Crystal & Symmetry & Case & Theory & Remark & Formation energy [eV] \\
\hline
MgCd2SnO4 & No. 38 & neutral interstitial Mg, supercell size: 32 atoms, reference: pure elements & rVV10 & doubtful: a label or description may not fit the structure that was computed & -0.64 \\
MgCdZn6O8 & No. 156 & neutral Zn vacancy (site 2 of 2), supercell size: 32 atoms, reference: pure elements & r2SCAN meta-GGA & - & 6.17 \\
portlandite (CaH2O2) & - & neutral interstitial O, supercell size: 45 atoms, reference: pure elements & r2SCAN meta-GGA & doubtful: it includes the strain energy of another functional's geometry & 1.21 \\
ThTl2F6 & P-62m & neutral F vacancy (1-fold site), 27-atom cell, from the pure elements & r2SCAN meta-GGA & - & 5.60 \\